Computed values

| Compound | System | Method | Remark | Result |
|---|---|---|---|---|
| B1-phase AlN with Li occupying 4.17% and Si occupying 8.33% of cation sites | stress-free, one quasi-random Al42Si4Li2N48 cell | DFT (r2SCAN) | not checked against measurements | cell parameter a 4.031 angstrom |
| wurtzite ZnO with Na on 8.33% of the cation sites and B on 8.33% of the cation sites | stress-free, one quasi-random Zn40Na4B4O48 cell | DFT (r2SCAN) | not checked against measurements | cell parameter a 3.244 angstrom; c-axis length 5.132 angstrom |
| GaN:Dy (4.17 cat%), layered hexagonal structure with the layers fixed flat | stress-free, one quasi-random Ga46Dy2N48 cell | DFT-LDA | not checked against measurements | cell parameter a 3.310 angstrom; c-axis length 4.668 angstrom |
| layered hexagonal phase of GaN containing beryllium at 12.5% and tin at 12.5% of the cation sites, constrained to stay flat | stress-free, one quasi-random Ga36Be6Sn6N48 cell | DFT (r2SCAN) | not checked against measurements | cell parameter a 3.280 angstrom; c-axis length 4.890 angstrom |
| perovskite CaTiO3 with 1 Zn for Ca in 8 formula units | stress-free, space group Pm, pseudocubic axes a ≤ b ≤ c | r²SCAN+rVV10 | not checked against measurements | lattice parameter along the a axis 3.786 angstrom; length of lattice vector b 3.796 angstrom; cell length c 3.840 angstrom; cell volume per formula unit 55.17 Å3 |
| B1-phase Al$_{0.67}$Sc$_{0.33}$N with Mg occupying 4.17% and Ti occupying 4.17% of cation sites | stress-free, one quasi-random Al28Sc16Ti2Mg2N48 cell | DFT (PBEsol) | not checked against measurements | cell parameter a 4.229 angstrom |
| rock salt GaN with Ca on 18.8% of the cation sites and compensating vacancies on 6.25% of the N sites | stress-free, one quasi-random Ga39Ca9N45 cell | DFT-LDA | not checked against measurements | cell parameter a 4.378 angstrom |
| Zn/W co-doped zinc-blende GaN (6.25% Zn and 2.08% W, as fractions of cation sites) | stress-free, one quasi-random Ga44Zn3WN48 cell | DFT-LDA | not checked against measurements | cell parameter a 4.468 angstrom |
| polar orthorhombic (Pca21) ZrO2 with Al on 3.12% of the cation sites and V on 3.12% of the cation sites | stress-free, one quasi-random Zr30AlVO64 cell | DFT (r2SCAN) | not checked against measurements | cell parameter a 5.309 angstrom; unit-cell dimension along the b axis 5.053 angstrom; c-axis length 5.083 angstrom |
| rock salt GaN with Zn on 4.17% of the cation sites and Sn on 4.17% of the cation sites | stress-free, one quasi-random Ga44Zn2Sn2N48 cell | DFT (r2SCAN) | not checked against measurements | cell parameter a 4.242 angstrom |
| layered hexagonal (held flat) AlN with Mg on 16.7% of the cation sites and Si on 16.7% of the cation sites | clamped to the wurtzite phase's (0001) plane at 0% biaxial strain, one quasi-random Al32Mg8Si8N48 cell | DFT-LDA | not checked against measurements | cell parameter a 3.100 angstrom; c-axis length 4.380 angstrom |
| perovskite BaTiO$_3$ with 1 Ga and 1 Ta both substituting for Ti per 8 formula units | lowest arrangement found, stress-free, space group Cm, pseudocubic axes a ≤ b ≤ c | DFT (PBEsol) | not checked against measurements | lattice parameter along the a axis 3.988 angstrom; length of lattice vector b 3.988 angstrom; cell length c 4.016 angstrom; cell volume per formula unit 63.87 Å3; mean octahedron–anion–octahedron bond angle 174.7 deg; largest cell-angle deviation Δθ$_{max}$ from 90° 0.1 deg |
| rutile TiO2 with 2 Ga for Ti and 1 O vacancy in 8 formula units | lowest arrangement found, (101) film clamped to the lattice of SnO2, space group P1, the ideal rutile cell's axes | DFT-LDA | not checked against measurements; for one orientation of the dopants; the film keeps a shear from its dopants' order | lattice parameter along the a axis 4.684 angstrom; length of lattice vector b 4.725 angstrom; cell length c 2.924 angstrom |
| zinc blende ZnO with Na on 25% of the cation sites and Al on 25% of the cation sites | stress-free, one quasi-random Zn24Na12Al12O48 cell | DFT (PBEsol) | not checked against measurements | cell parameter a 4.589 angstrom |
| wurtzite ZnS with Ca on 8.33% of the cation sites | stress-free, one quasi-random Zn44Ca4S48 cell | DFT (r2SCAN) | not checked against measurements | cell parameter a 3.871 angstrom; c-axis length 6.277 angstrom |
| In/La co-doped zinc-blende AlN (16.7% In and 16.7% La, as fractions of cation sites) | stress-free, one quasi-random Al32In8La8N48 cell | r²SCAN+rVV10 | not checked against measurements | cell parameter a 4.654 angstrom |
| B1-phase AlN with In occupying 16.7% and Y occupying 16.7% of cation sites | stress-free, one quasi-random Al32In8Y8N48 cell | DFT (r2SCAN) | not checked against measurements | cell parameter a 4.363 angstrom |
| perovskite LaLuO3 | (110) film at -2% biaxial strain, space group Pnma, pseudocubic axes a ≤ b | DFT-LDA | not checked against measurements | lattice parameter along the a axis 4.119 angstrom; length of lattice vector b 4.119 angstrom; cell length c 4.022 angstrom; cell volume per formula unit 68.16 Å3; mean octahedron–anion–octahedron bond angle 142.4 deg; largest cell-angle deviation Δθ$_{max}$ from 90° 2.6 deg |
| rutile TiO2 with 1 Pb for Ti and 2 Ta for Ti in 16 formula units | lowest arrangement found, stress-free, space group P1, the ideal rutile cell's axes a ≤ b | DFT (PBEsol) | not checked against measurements; the rutile cell can't hold a distortion that may lower it | lattice parameter along the a axis 4.665 angstrom; length of lattice vector b 4.668 angstrom; cell length c 3.011 angstrom; cell volume per formula unit 32.78 Å3; largest cell-angle deviation Δθ$_{max}$ from 90° 1.2 deg |
| layered hexagonal phase of AlN containing boron at 8.33% and lanthanum at 8.33% of the cation sites, constrained to stay flat | stress-free, one quasi-random Al40B4La4N48 cell | DFT-LDA | not checked against measurements | cell parameter a 3.350 angstrom; c-axis length 4.231 angstrom |
| anatase-type TiO$_2$–SnO$_2$ superlattice with (001) stacking | 2 and 1 cation planes in turn, stress-free, space group I41/amd, the ideal anatase cell's axes a ≤ b | DFT-LDA | not checked against measurements | lattice parameter along the a axis 3.789 angstrom; length of lattice vector b 3.789 angstrom; cell length c 9.952 angstrom; cell volume per formula unit 35.72 Å3 |